Calculated properties

Crystal  Space group  Method  Average volume per atom [A^3/atom]
Ta$_{2}$MoZn  Fm-3m  LDA  15.7
Sr$_{3}$CuFe$_{2}$O$_{6}$  P4/mmm  SevenNet-l3i5 (machine-learned potential)  14.0